When the neutral Ga vacancy (site 2 of 4) in Ga4Al4N7P (space group No. 8) (32-atom cell) is calculated with r²SCAN, the mean outward displacement of first-shell atoms from the defect site is 0.185 Å and the displacement d_max of the most displaced host atom is 0.270 Å.
When neutral Pt on the Au site (site 1 of 2) in YPtAu2 (space group No. 119) (36-atom cell) is calculated with r²SCAN, the mean outward displacement of first-shell atoms from the defect site is -0.022 Å and the displacement d_max of the most displaced host atom is 0.061 Å.
We ran r²SCAN on the neutral Y vacancy in YZr2Ni9 (space group No. 123) (48-atom cell) and found that its mean outward displacement of first-shell atoms from the defect site is -0.180 Å and its displacement d_max of the most displaced host atom is 0.265 Å.
We ran r²SCAN on the neutral Zr vacancy (site 1 of 3) in Zr5Ge3 (space group No. 69) (32-atom cell) and found that its mean outward displacement of first-shell atoms from the defect site is -0.025 Å and its displacement d_max of the most displaced host atom is 0.166 Å.
We ran r²SCAN on the neutral I vacancy in cesium hexaiodotellurate (space group No. 225) (36-atom cell) and found that its mean outward displacement of first-shell atoms from the defect site is -0.167 Å and its displacement d_max of the most displaced host atom is 0.182 Å.
We ran HSE on neutral La on the Sc site in lanthanum scandium oxide (space group No. 11) (30-atom cell) and found that its mean outward displacement of first-shell atoms from the defect site is 0.126 Å and its displacement d_max of the most displaced host atom is 0.447 Å.
We ran r²SCAN on a neutral La vacancy in LaRhPd2Al4 (space group R-3m) (32-atom cell) and found that its mean outward displacement of first-shell atoms from the defect site is -0.127 Å and its displacement d_max of the most displaced host atom is 0.135 Å.
We ran r²SCAN on the neutral Zr vacancy in Zr2RuGa8 (space group No. 123) (44-atom cell) and found that its mean outward displacement of first-shell atoms from the defect site is -0.117 Å and its displacement d_max of the most displaced host atom is 0.136 Å.
We ran r²SCAN on the neutral Zn vacancy in Zn2Sn2P3Sb (space group No. 5) (32-atom cell) and found that its mean outward displacement of first-shell atoms from the defect site is -0.474 Å and its displacement d_max of the most displaced host atom is 1.956 Å.
We ran r2SCAN+D3(BJ) on neutral Zr on the Hf site in HfZrSSe3 (space group No. 164) (48-atom cell) and found that its mean outward displacement of first-shell atoms from the defect site is 0.018 Å and its displacement d_max of the most displaced host atom is 0.026 Å.
When a neutral Se vacancy (site 4 of 8) in Cu4Ga3AlSe8 (space group P1) (32-atom cell) is calculated with GGA-PBEsol, the mean outward displacement of first-shell atoms from the defect site is 0.022 Å and the displacement d_max of the most displaced host atom is 0.661 Å.
When a neutral Co vacancy in Zr2CoNi9 (space group P4/mmm) (48-atom cell) is calculated with r²SCAN, the mean outward displacement of first-shell atoms from the defect site is -0.040 Å and the displacement d_max of the most displaced host atom is 0.081 Å.